Simulation summary

Task: estimate the r²SCAN result for AsSeI (Pmn2$_1$) (gap: own, wavelength: 589, thickness: 500).
Answer: theoretical height of the onset of absorption above the band gap 0.19 eV, theoretical Kane energy of the transition across the least direct gap 1.44 eV, spread of the onset of absorption between polarisations 0.30 eV, absorption coefficient at 589 nm 28.96 per μm, limiting solar efficiency of a film 500 nm thick 27.7 % and refractive index at 589 nm 4.53

Task: estimate the an independent-particle absorption spectrum (r2SCAN, shifted to HSE06's gap) result for BaSrS$_2$ (R-3m) (gap: HSE06, wavelength: 589, thickness: 500).
Answer: theoretical height of the onset of absorption above the band gap 0.33 eV, spread of the onset of absorption between polarisations 0.01 eV, absorption coefficient at 589 nm 0.00 per μm, limiting solar efficiency of a film 500 nm thick 0.9 %, refractive index at 589 nm 2.17 and birefringence at 589 nm 0.006

Task: estimate the r²SCAN result for GaAlSb$_2$ (P3m1) (gap: own, wavelength: 589, thickness: 500).
Answer: theoretical height of the onset of absorption above the band gap 0.27 eV, theoretical Kane energy of the transition across the least direct gap 4.47 eV, spread of the onset of absorption between polarisations 0.35 eV, absorption coefficient at 589 nm 11.24 per μm, limiting solar efficiency of a film 500 nm thick 12.1 % and refractive index at 589 nm 4.27

Q: What does r²SCAN give for Cs$_2$SnBi$_2$ (Ibam) (gap: own, wavelength: 589, thickness: 500)?
A: The theoretical height of the onset of absorption above the band gap is 0.28 eV and the theoretical Kane energy of the transition across the least direct gap is 1.51 eV.

Q: What does an independent-particle absorption spectrum (r2SCAN+rVV10, shifted to HSE06's gap) give for KBaAs (F-43m) (gap: HSE06, wavelength: 589, thickness: 500)?
A: The theoretical height of the onset of absorption above the band gap is 0.45 eV, the refractive index at 589 nm is 2.90 and the birefringence at 589 nm is 0.000.

Q: What does r²SCAN give for CsTaF6 (R-3) (gap: own, wavelength: 589, thickness: 500)?
A: The theoretical height of the onset of absorption above the band gap is 0.05 eV, the theoretical Kane energy of the transition across the least direct gap is 0.00 eV, the spread of the onset of absorption between polarisations is 0.01 eV, the absorption coefficient at 589 nm is 0.00 per μm, the limiting solar efficiency of a film 500 nm thick is 0.0 % and the refractive index at 589 nm is 1.56.

Task: estimate the r2SCAN+rVV10 result for BaCaSn (Pnma) (gap: own, wavelength: 589, thickness: 500).
Answer: theoretical height of the onset of absorption above the band gap 0.05 eV, theoretical Kane energy of the transition across the least direct gap 1.38 eV, spread of the onset of absorption between polarisations 0.46 eV, absorption coefficient at 589 nm 41.61 per μm, limiting solar efficiency of a film 500 nm thick 13.2 % and refractive index at 589 nm 3.60

Q: What does an independent-particle absorption spectrum (r2SCAN, shifted to HSE06's gap) give for P$_4$S$_5$ (P2$_1$/m) (gap: HSE06, wavelength: 589, thickness: 500)?
A: The theoretical height of the onset of absorption above the band gap is 0.03 eV, the refractive index at 589 nm is 2.46 and the birefringence at 589 nm is 0.243.

Q: What does an independent-particle absorption spectrum (r2SCAN, shifted to HSE06's gap) give for SrSeBr (P21/c) (gap: HSE06, wavelength: 589, thickness: 500)?
A: The theoretical height of the onset of absorption above the band gap is 0.44 eV, the spread of the onset of absorption between polarisations is 0.89 eV, the absorption coefficient at 589 nm is 0.00 per μm, the limiting solar efficiency of a film 500 nm thick is 6.7 %, the refractive index at 589 nm is 2.57 and the birefringence at 589 nm is 0.891.

Q: What does an independent-particle absorption spectrum (r2SCAN, shifted to G0W0's gap) give for ZnSc$_2$Se$_4$ (Pnma) (gap: G0W0, wavelength: 589, thickness: 500)?
A: The theoretical height of the onset of absorption above the band gap is 0.43 eV, the refractive index at 589 nm is 2.85 and the birefringence at 589 nm is 0.008.

Q: What does an independent-particle absorption spectrum (r2SCAN, shifted to HSE06's gap) give for AgAlO2 (I-42d) (gap: HSE06, wavelength: 532, thickness: 500)?
A: The theoretical height of the onset of absorption above the band gap is 0.45 eV, the spread of the onset of absorption between polarisations is 0.24 eV, the absorption coefficient at 532 nm is 0.00 per μm, the limiting solar efficiency of a film 500 nm thick is 6.4 %, the refractive index at 532 nm is 1.96 and the birefringence at 532 nm is 0.015.

Task: estimate the r²SCAN result for PbMoO$_4$ (I4$_1$/amd) (gap: own, wavelength: 589, thickness: 500).
Answer: theoretical height of the onset of absorption above the band gap 0.01 eV, theoretical Kane energy of the transition across the least direct gap 2.41 eV, spread of the onset of absorption between polarisations 0.40 eV, absorption coefficient at 589 nm 0.00 per μm, limiting solar efficiency of a film 500 nm thick 2.6 % and refractive index at 589 nm 2.30
Experiment gives PbMoO4 (I41/a) a refractive index of 2.386 (at 633 nm).

Q: What does an independent-particle absorption spectrum (r2SCAN, shifted to HSE06's gap) give for Rb$_2$ZnO$_2$ (Cmcm) (gap: HSE06, wavelength: 589, thickness: 500)?
A: The theoretical height of the onset of absorption above the band gap is 0.04 eV, the refractive index at 589 nm is 1.85 and the birefringence at 589 nm is 0.182.

Q: What does an independent-particle absorption spectrum (r2SCAN, shifted to HSE06's gap) give for TlAsSe2 (Cm, #8) (gap: HSE06, wavelength: 589, thickness: 500)?
A: The theoretical height of the onset of absorption above the band gap is 0.13 eV, the spread of the onset of absorption between polarisations is 0.30 eV, the absorption coefficient at 589 nm is 32.71 per μm and the limiting solar efficiency of a film 500 nm thick is 12.8 %.

Task: estimate the an independent-particle absorption spectrum (r2SCAN, shifted to HSE06's gap) result for cubic Li$_2$S (gap: HSE06, wavelength: 589, thickness: 500).
Answer: theoretical height of the onset of absorption above the band gap 1.02 eV, spread of the onset of absorption between polarisations 0.00 eV, absorption coefficient at 589 nm 0.00 per μm, limiting solar efficiency of a film 500 nm thick 0.0 %, refractive index at 589 nm 1.99 and birefringence at 589 nm 0.000

Q: What does an independent-particle absorption spectrum (r2SCAN, shifted to HSE06's gap) give for Cd$_4$P$_2$Se (P4$_2$/nmc) (gap: HSE06, wavelength: 589, thickness: 500)?
A: The theoretical height of the onset of absorption above the band gap is 0.10 eV, the spread of the onset of absorption between polarisations is 0.11 eV, the absorption coefficient at 589 nm is 12.22 per μm and the limiting solar efficiency of a film 500 nm thick is 20.8 %.

Task: estimate the an independent-particle absorption spectrum (r2SCAN+rVV10, shifted to HSE06's gap) result for Li4MoO5 (Cc) (gap: HSE06, wavelength: 1550, thickness: 500).
Answer: theoretical height of the onset of absorption above the band gap 0.07 eV, spread of the onset of absorption between polarisations 0.11 eV, absorption coefficient at 1550 nm 0.00 per μm, limiting solar efficiency of a film 500 nm thick 0.1 %, refractive index at 1550 nm 2.17 and birefringence at 1550 nm 0.146

Task: estimate the an independent-particle absorption spectrum (r2SCAN, shifted to HSE06's gap) result for CsNb$_2$HO$_5$ (Pna2$_1$) (gap: HSE06, wavelength: 589, thickness: 500).
Answer: theoretical height of the onset of absorption above the band gap 0.21 eV, refractive index at 589 nm 2.19 and birefringence at 589 nm 0.052

Q: What does an independent-particle absorption spectrum (r2SCAN, shifted to HSE06's gap) give for B$_2$O$_3$-II (gap: HSE06, wavelength: 589, thickness: 500)?
A: The theoretical height of the onset of absorption above the band gap is 0.29 eV, the refractive index at 589 nm is 1.67 and the birefringence at 589 nm is 0.020.
Experimentally, B2O3 (amorphous) has a refractive index of 1.4597 (at 589 nm, 298 K, glass annealed 14 h at 498.6 K). Experimentally, B2O3 (hexagonal, P3121) has a size of the birefringence of 0.033.

Q: What does an independent-particle absorption spectrum (r2SCAN, shifted to HSE06's gap) give for LiMg4AlP4 (C2/m) (gap: HSE06, wavelength: 589, thickness: 500)?
A: The theoretical height of the onset of absorption above the band gap is 1.24 eV, the refractive index at 589 nm is 3.15 and the birefringence at 589 nm is 0.171.

Task: estimate the an independent-particle absorption spectrum (r2SCAN, shifted to HSE06's gap) result for CsBeAs (Imma) (gap: HSE06, wavelength: 589, thickness: 500).
Answer: theoretical height of the onset of absorption above the band gap 0.42 eV, spread of the onset of absorption between polarisations 0.52 eV, absorption coefficient at 589 nm 0.05 per μm, limiting solar efficiency of a film 500 nm thick 10.4 %, refractive index at 589 nm 2.67 and birefringence at 589 nm 0.632

Task: estimate the an independent-particle absorption spectrum (r2SCAN, shifted to HSE06's gap) result for KBaGeP$_2$ (Fmmm) (gap: HSE06, wavelength: 589, thickness: 50).
Answer: theoretical height of the onset of absorption above the band gap 0.15 eV, spread of the onset of absorption between polarisations 0.38 eV, absorption coefficient at 589 nm 29.01 per μm, limiting solar efficiency of a film 50 nm thick 18.7 %, refractive index at 589 nm 2.48 and birefringence at 589 nm 0.550

Task: estimate the an independent-particle absorption spectrum (r2SCAN, shifted to HSE06's gap) result for GaGeP (Pmn2$_1$) (gap: HSE06, wavelength: 589, thickness: 500).
Answer: theoretical height of the onset of absorption above the band gap 0.56 eV, refractive index at 589 nm 3.91 and birefringence at 589 nm 0.075

Q: What does an independent-particle absorption spectrum (r2SCAN, shifted to HSE06's gap) give for PbZrS$_3$ (Pnma) (gap: HSE06, wavelength: 589, thickness: 500)?
A: The theoretical height of the onset of absorption above the band gap is 0.40 eV, the refractive index at 589 nm is 3.87 and the birefringence at 589 nm is 0.080.

Q: What does an independent-particle absorption spectrum (r2SCAN+rVV10, shifted to HSE06's gap) give for Ge7SiAs8Se8 (Fdd2) (gap: HSE06, wavelength: 589, thickness: 500)?
A: The theoretical height of the onset of absorption above the band gap is 0.15 eV, the refractive index at 589 nm is 3.36 and the birefringence at 589 nm is 0.135.

Q: What does an independent-particle absorption spectrum (r2SCAN+rVV10, shifted to HSE06's gap) give for InSiTe$_3$ (R-3) (gap: HSE06, wavelength: 589, thickness: 50)?
A: The theoretical height of the onset of absorption above the band gap is 0.15 eV, the spread of the onset of absorption between polarisations is 0.16 eV, the absorption coefficient at 589 nm is 16.82 per μm, the limiting solar efficiency of a film 50 nm thick is 17.8 %, the refractive index at 589 nm is 3.85 and the birefringence at 589 nm is 0.563.

Task: estimate the an independent-particle absorption spectrum (r2SCAN+rVV10, shifted to HSE06's gap) result for RbHf$_2$AsS$_3$ (Cm) (gap: HSE06, wavelength: 589, thickness: 500).
Answer: theoretical height of the onset of absorption above the band gap 0.02 eV, spread of the onset of absorption between polarisations 1.25 eV, absorption coefficient at 589 nm 22.98 per μm and limiting solar efficiency of a film 500 nm thick 20.8 %

Q: What does r2SCAN+rVV10 give for Na3AuTe2 (R-3c, #167) (gap: own, wavelength: 589, thickness: 500)?
A: The theoretical height of the onset of absorption above the band gap is 0.35 eV, the theoretical Kane energy of the transition across the least direct gap is 0.00 eV, the spread of the onset of absorption between polarisations is 0.32 eV, the absorption coefficient at 589 nm is 0.00 per μm, the limiting solar efficiency of a film 500 nm thick is 7.3 % and the refractive index at 589 nm is 2.71.

Task: estimate the an independent-particle absorption spectrum (r2SCAN+rVV10, shifted to G0W0's gap) result for HfGeAs2Te6 (Cm) (gap: G0W0, wavelength: 1064, thickness: 500).
Answer: theoretical height of the onset of absorption above the band gap 0.04 eV, absorption coefficient at 1064 nm 6.24 per μm, refractive index at 1064 nm 4.62 and birefringence at 1064 nm 1.276

Task: estimate the an independent-particle absorption spectrum (r2SCAN, shifted to HSE06's gap) result for CsSnP (P3m1) (gap: HSE06, wavelength: 589, thickness: 500).
Answer: theoretical height of the onset of absorption above the band gap 0.25 eV, spread of the onset of absorption between polarisations 0.61 eV, absorption coefficient at 589 nm 9.22 per μm, limiting solar efficiency of a film 500 nm thick 23.3 %, refractive index at 589 nm 3.48 and birefringence at 589 nm 0.685

Task: estimate the an independent-particle absorption spectrum (r2SCAN, shifted to G0W0's gap) result for BaAl$_2$Se$_4$ (Cccm) (gap: G0W0, wavelength: 230, thickness: 500).
Answer: theoretical height of the onset of absorption above the band gap 0.31 eV, refractive index at 230 nm 3.01 and birefringence at 230 nm 0.208

Task: estimate the an independent-particle absorption spectrum (r2SCAN, shifted to HSE06's gap) result for NaCuCO$_3$ (P2$_1$/m) (gap: HSE06, wavelength: 589, thickness: 500).
Answer: theoretical height of the onset of absorption above the band gap 0.53 eV, refractive index at 589 nm 1.90 and birefringence at 589 nm 0.345